Computed values

| crystal | space group | system | method | remark | result |
|---|---|---|---|---|---|
| Ba2SrMg6N6 | P-31m | - | PBEsol | - | static permittivity 26.3 |
| KInCl4 | I41/a | - | PBEsol | - | mean electronic relative permittivity 2.808; long-wavelength refractive index (mean over directions) 1.676; birefringence (extraordinary less ordinary index) -0.004 |
| tetragonal ordered CuSn0.5Si0.5P2 | I-4, No. 82 | - | r2SCAN+D3(BJ) | - | energy of formation -0.10 eV/atom |
| HfPdPb | F-43m | - | OFR2 | - | energy of formation -0.51 eV/atom |
| 2H-Si0.5Ge0.5 | - | at 6 GPa | r2SCAN | - | change in volume -5.998 % |
| AgAuAl2S4 | I-4 | - | WC | doubtful: it includes the strain energy of another functional's geometry | energy of mixing from AgAlS2 and AuAlS2 in the I-42d structure -0.880 meV/atom |
| Mg2Zn3O5 | R3m | - | r2SCAN | - | mean electron mass 0.27 m_e |
| orthorhombic NbTa5 | Cmmm, No. 65 | - | SevenNet-l3i5 (machine-learned potential) | - | energy of formation 0.00 eV/atom |